* S diffusion along the fcc Ir Σ3[1-10](111) STGB: r²SCAN (remark: this method missed its lab check) energy barrier for migration along [1-10] of the pair formed by S on an Ir site and an Ir vacancy 2.27 eV, energy barrier for migration along [11-2] of the pair formed by S on an Ir site and an Ir vacancy 2.27 eV
* amorphous Ga-Zn oxide (Ga:Zn = 1:5), O atom (of those within 4 Å) whose 1s level changes most at an O vacancy holding one H (charge +1): HSE06 ΔSCF on r2SCAN geometries (remark: not checked against measurements; a learned potential made the glass; without the cell's charged background, about 0.2 eV higher per unit of positive charge; some sites include a lasting rearrangement of the glass) avg. ΔBE(O 1s) (3 sites bonded to 4 Zn, vs. mean O BE of the defect-free film) 0.32 eV
* third transition state in the aqueous cleavage of the Si-N bond of Si(OH)-NH at a corner of the cage Si4(NH)6, whose other corners bear H (a cluster model of silicon nitride) by H3PO4, 3 further explicit waters, etchant at 1 mol/L, associative path; at this point: Si-N breaks: B3LYP-D4/C-PCM Si–N distance to the leaving group 2.438 angstrom, magnitude of the imaginary frequency ν‡ 109 cm-1
* amorphous In-Ga mixed oxide with a molar In-to-Ga ratio of 2:1, Ga atom (bonded to 4 O at 1.77 to 1.89 Å), pristine structure from quench run 4: r²SCAN (remark: such values missed their lab check; a learned potential made the glass) ⁷¹Ga C_Q 23.9 MHz, quadrupolar asymmetry 0.70